DFT results

| compound | case | functional | remark | Si-29 contact hyperfine constant [MHz] | anisotropic part b of the silicon-29 hyperfine interaction (where A∥ = a + 2b) [MHz] |
|---|---|---|---|---|---|
| c-Si | interstitial Mn atom (Mn_{i}), charge +1, spin 2, about C3v symmetry, nucleus: Si with 4 Si at 2.34 to 2.41 Å and 1 Mn at 2.47 Å, 2.47 Å from the atom with the most spin, mean of 3 alike | DD-PBE0 on HSE06 geometries | the isotropic part lacks core polarization | 5.25 | 1.27 |